First-principles data

We ran r2SCAN on Nb₂Se₃ (P2₁/m) and found that its formation energy is -1.0 eV per atom.

We ran HSE06 on KAl₂₃O₃₄ (Amm2) and found that its formation energy is -3.0 eV per atom.

When TiWN₃ (Imm2) is calculated with r2SCAN, the formation energy is -1.0 eV per atom.

When chalcopyrite ZnSiAs₂ is calculated with r²SCAN+rVV10, the formation energy is -0.3 eV per atom. As measured, ZnSiAs2 (I-42d) has a formation enthalpy of -92.9 kJ/mol.

We ran r²SCAN+rVV10 on CuSi2N3 (Cmc21) and found that its formation energy is -0.9 eV per atom.

We ran r²SCANh on V₃O₄ (Fdd2) and found that its formation energy is -2.7 eV per atom.

When Ba₆Hf₃TaMoReO₁₈ (Pm) is calculated with r2SCAN, the formation energy is -3.2 eV per atom.

When TeSeO (P-1) is calculated with r²SCAN+rVV10, the formation energy is -0.5 eV per atom.

We ran r2SCAN on V₈MoGe (P2/m) and found that its formation energy is -0.1 eV per atom.

When W₂FeSn (I4/mmm) is calculated with r2SCAN, the formation energy is 0.3 eV per atom.

We ran r2SCAN on Mn₂TiTe₄ (Cmmm) and found that its formation energy is -0.6 eV per atom.

We ran r²SCAN+rVV10 on FeIrGa (Pnma) and found that its formation energy is -0.3 eV per atom.

When ordered Ba₀.₅Sr₀.₅AuAs (Pnnm) is calculated with r2SCAN, the formation energy is -1.1 eV per atom.

When BaWF₈ (Cmcm) is calculated with r2SCAN, the formation energy is -3.3 eV per atom.

We ran r2SCAN on Mn₃IrB (Pm3̄m) and found that its formation energy is 0.0 eV per atom.

We ran r2SCAN on SrNbVO₆ (P2₁/c) and found that its formation energy is -3.0 eV per atom.

We ran r²SCAN+rVV10 on Ti2Ni4P3 (Pm) and found that its formation energy is -0.9 eV per atom.

When Mn2(CN2)N (P-4m2) is calculated with r²SCAN+rVV10, the formation energy is -0.3 eV per atom.

We ran r²SCAN+rVV10 on YGaMoO₆ (P2₁/c) and found that its formation energy is -2.7 eV per atom.

When ThCu₅Sb₃ (Pm) is calculated with r²SCAN+rVV10, the formation energy is -0.3 eV per atom.

We ran r²SCAN+rVV10 on Fe₂(S₂)(SO₄)₂·22H₂O (P1̄) and found that its formation energy is -1.1 eV per atom.

When Nb₄O₅ (Cmmm) is calculated with r2SCAN, the formation energy is -2.4 eV per atom.

When Pt₄Ge₅ (Pnma) is calculated with r2SCAN, the formation energy is -0.4 eV per atom.

We ran r2SCAN on Cu2NbO3 (C2/m) and found that its formation energy is -1.5 eV per atom.